Calculated properties

When Ta substituting for Nb in NbWS3Te [P3m1] (1 in 4) is calculated with SevenNet-l3i5 (machine-learned potential) (remark: doubtful: it includes the strain energy of another functional's geometry), the substitutional energy is 0.05 eV.

When Ga(Si) (4-fold site) in ordered SnGe0.5Si1.5N4 [Imm2] (1 in 6) is calculated with PET-OMat-S (machine-learned potential), the substitutional energy is 1.57 eV.